[transition-state theory on rev-vdW-DF2//r2SCAN+rVV10] amorphous Al2O3 with 7.2 OH per nm², reaction Mo(CO)6 → Mo(CO)5* + CO at a full inhibitor layer of ethanol (bound by EtOH + OH* → C2H5O* + H2O; 5.4 per nm²), 1.11 nm² cell, gas at 10 Pa (remark: not checked against measurements; a higher saddle may lie on the way; a surface atom is drawn up, over an unknown barrier; an unconfirmed saddle; one patch of a glass that a learned potential made; the slab has a lower form; with estimated vibrations): log10 of the site-normalized net reaction rate in s⁻¹ at 150 °C, with competing channels neglected = -30.8, log10 of the site-normalized net reaction rate in s⁻¹ at 250 °C, with competing channels neglected = -25.0, log10 of the site-normalized net reaction rate in s⁻¹ at 350 °C, with competing channels neglected = -21.0
[transition-state theory on optB88-vdW//r2SCAN+rVV10] amorphous HfO₂ with 6.7 OH per 100 Å² of surface, reaction O-H* + HfCp(NMe2)3 → O-Hf(C5H5)(NMe2)2* + HNMe2 (HfCp(NMe2)3 = (cyclopentadienyl)tris(dimethylamido)hafnium) at a full inhibitor layer of trimethoxy(propyl)silane (bound by Si(nPr)(OMe)3 + H* → SiC5H13O2* + CH4O; 2.5 per nm²), less one molecule per cell,, cell footprint 1.19 nm², gas pressure set to 10 Pa (remark: not checked against measurements; one patch of a glass that a learned potential made; with estimated vibrations): log10 of the site-normalized net reaction rate in s⁻¹ at 150 °C, with competing channels neglected = -8.5, log10 of the site-normalized net reaction rate in s⁻¹ at 250 °C, with competing channels neglected = -7.8, log10 of the site-normalized net reaction rate in s⁻¹ at 350 °C, with competing channels neglected = -7.4